Simulation summary

Calculations on aluminum monoselenide (AlSe) [P6₃/mmc, No. 194] with Boltzmann equation in r²SCAN+rVV10 yield a coherence fraction κC/(κP + κC) at 300 K from r2SCAN BTE calculations of 0.14 %, a ratio of largest to smallest principal lattice thermal conductivity at 300 K from the phonon Boltzmann equation at the r²SCAN level of 17.52, a lowest principal lattice thermal conductivity at 300 K from the phonon Boltzmann equation with r2SCAN force constants of 2.00 W/(m·K), an average relative linewidth ⟨Γ/ω⟩ at 300 K from the r2SCAN phonon Boltzmann equation of 0.63 % and an isotropic average of the lattice thermal conductivity tensor at 300 K (Boltzmann transport, r2SCAN meta-GGA) of 24.09 W/(m·K). With Boltzmann equation in r²SCAN, we obtain for calcium orthostannate (Ca₂SnO₄) [Pbam, No. 55] a coherence fraction κC/(κP + κC) at 300 K from r2SCAN BTE calculations of 3.08 %, a ratio of largest to smallest principal lattice thermal conductivity at 300 K from the phonon Boltzmann equation at the r²SCAN level of 1.94, a lowest principal lattice thermal conductivity at 300 K from the phonon Boltzmann equation with r2SCAN force constants of 8.72 W/(m·K), a mode-averaged phonon linewidth normalized by frequency at 300 K with the r2SCAN meta-GGA of 1.4 % and an isotropic average of the lattice thermal conductivity tensor at 300 K (Boltzmann transport, r2SCAN meta-GGA) of 11.48 W/(m·K). Calculations on In₂(CN₂)₃ [R3̄c, No. 167] with Boltzmann equation in r²SCAN yield a coherence fraction κC/(κP + κC) at 300 K from r2SCAN BTE calculations of 9.41 %, a ratio of largest to smallest principal lattice thermal conductivity at 300 K from the phonon Boltzmann equation at the r²SCAN level of 1.90, a lowest principal lattice thermal conductivity at 300 K from the phonon Boltzmann equation with r2SCAN force constants of 3.48 W/(m·K), an average relative linewidth ⟨Γ/ω⟩ at 300 K from the r2SCAN phonon Boltzmann equation of 2.60 % and a Tr(κL)/3 (r2SCAN, T = 300 K) of 4.53 W/(m·K). Calculations on chalcopyrite silver aluminum diselenide [I4̄2d, No. 122] with Boltzmann equation in r²SCAN+rVV10 yield a coherence fraction κC/(κP + κC) at 300 K from r2SCAN BTE calculations of 19.10 %, a ratio of largest to smallest principal lattice thermal conductivity at 300 K from the phonon Boltzmann equation at the r²SCAN level of 1.25, a lowest principal lattice thermal conductivity at 300 K from the phonon Boltzmann equation with r2SCAN force constants of 0.61 W/(m·K), an average relative linewidth ⟨Γ/ω⟩ at 300 K from the r2SCAN phonon Boltzmann equation of 4.81 % and a r²SCAN+rVV10 κl,avg at T = 300 K of 0.711 W/(m·K). Calculations on In2Si2O7 [C2/m] with Boltzmann equation in r²SCAN yield a coherence fraction κC/(κP + κC) at 300 K from r2SCAN BTE calculations of 2.75 %, a ratio of largest to smallest principal lattice thermal conductivity at 300 K from the phonon Boltzmann equation at the r²SCAN level of 1.33, a r2SCAN phonon thermal conductivity κph in the direction of poorest heat conduction at 300 K of 8.17 W/(m·K), an average relative linewidth ⟨Γ/ω⟩ at 300 K from the r2SCAN phonon Boltzmann equation of 1.63 % and an isotropic average of the lattice thermal conductivity tensor at 300 K (Boltzmann transport, r2SCAN meta-GGA) of 9.36 W/(m·K). Calculations on o-zirconium(IV) nitride with Boltzmann equation in r²SCAN yield a coherence fraction κC/(κP + κC) at 300 K from r2SCAN BTE calculations of 12.72 %, a ratio of largest to smallest principal lattice thermal conductivity at 300 K from the phonon Boltzmann equation at the r²SCAN level of 2.66, a lowest principal lattice thermal conductivity at 300 K from the phonon Boltzmann equation with r2SCAN force constants of 3.04 W/(m·K), an average relative linewidth ⟨Γ/ω⟩ at 300 K from the r2SCAN phonon Boltzmann equation of 2.31 % and a Tr(κL)/3 (r2SCAN, T = 300 K) of 5.05 W/(m·K). Calculations on Sm₆NpO₁₂ [R3̄, No. 148] with Boltzmann equation in r²SCAN yield a coherence fraction κC/(κP + κC) at 300 K from r2SCAN BTE calculations of 8.62 % and an average relative linewidth ⟨Γ/ω⟩ at 300 K from the r2SCAN phonon Boltzmann equation of 2.02 %. With Boltzmann equation in r²SCAN, we obtain for Ga₄TiO₈ [C2/m, No. 12] a coherence fraction κC/(κP + κC) at 300 K from r2SCAN BTE calculations of 5.04 %, a ratio of largest to smallest principal lattice thermal conductivity at 300 K from the phonon Boltzmann equation at the r²SCAN level of 3.15, a lowest principal lattice thermal conductivity at 300 K from the phonon Boltzmann equation with r2SCAN force constants of 5.39 W/(m·K), an average relative linewidth ⟨Γ/ω⟩ at 300 K from the r2SCAN phonon Boltzmann equation of 2.32 %, an isotropic average of the lattice thermal conductivity tensor at 300 K (Boltzmann transport, r2SCAN meta-GGA) of 10.12 W/(m·K) and a r²SCAN κl,avg at T = 300 K and grain size d = 20 nm of 4.58 W/(m·K). Calculations on ZnIn₂GeN₄ [I4̄2m, No. 121] with Boltzmann equation in r²SCAN yield a coherence fraction κC/(κP + κC) at 300 K from r2SCAN BTE calculations of 0.37 %, a ratio of largest to smallest principal lattice thermal conductivity at 300 K from the phonon Boltzmann equation at the r²SCAN level of 1.00, a lowest principal lattice thermal conductivity at 300 K from the phonon Boltzmann equation with r2SCAN force constants of 38.94 W/(m·K), an average relative linewidth ⟨Γ/ω⟩ at 300 K from the r2SCAN phonon Boltzmann equation of 0.76 % and an isotropic average of the lattice thermal conductivity tensor at 300 K (Boltzmann transport, r2SCAN meta-GGA) of 38.95 W/(m·K). With Boltzmann equation in r²SCAN+rVV10, we obtain for 4H-tin(IV) selenide [P6₃mc, No. 186] a coherence fraction κC/(κP + κC) at 300 K from r2SCAN BTE calculations of 1.18 %, a ratio of largest to smallest principal lattice thermal conductivity at 300 K from the phonon Boltzmann equation at the r²SCAN level of 6.61, a lowest principal lattice thermal conductivity at 300 K from the phonon Boltzmann equation with r2SCAN force constants of 1.48 W/(m·K), an average relative linewidth ⟨Γ/ω⟩ at 300 K from the r2SCAN phonon Boltzmann equation of 1.47 % and a directionally averaged κL at 300 K (r2SCAN, with vdW corrections for layers and chains) of 7.02 W/(m·K). Calculations on chalcopyrite magnesium silicon arsenide with Boltzmann equation in r²SCAN+rVV10 yield a coherence fraction κC/(κP + κC) at 300 K from r2SCAN BTE calculations of 0.66 %, a ratio of largest to smallest principal lattice thermal conductivity at 300 K from the phonon Boltzmann equation at the r²SCAN level of 1.01, a lowest principal lattice thermal conductivity at 300 K from the phonon Boltzmann equation with r2SCAN force constants of 19.60 W/(m·K), an average relative linewidth ⟨Γ/ω⟩ at 300 K from the r2SCAN phonon Boltzmann equation of 0.55 %, an isotropic average of the lattice thermal conductivity tensor at 300 K (Boltzmann transport, r2SCAN meta-GGA) of 19.69 W/(m·K) and an average lattice thermal conductivity at 300 K for a grain size of 20 nm (r2SCAN+rVV10) of 3.8 W/(m·K). Calculations on Zn₄TeSe₃ [R3m, No. 160] with Boltzmann equation in r²SCAN+rVV10 yield a coherence fraction κC/(κP + κC) at 300 K from r2SCAN BTE calculations of 2.00 %, a ratio of largest to smallest principal lattice thermal conductivity at 300 K from the phonon Boltzmann equation at the r²SCAN level of 1.28, a lowest principal lattice thermal conductivity at 300 K from the phonon Boltzmann equation with r2SCAN force constants of 10.22 W/(m·K), an average relative linewidth ⟨Γ/ω⟩ at 300 K from the r2SCAN phonon Boltzmann equation of 1.00 % and a r²SCAN+rVV10 κl,avg at T = 300 K of 12.1 W/(m·K).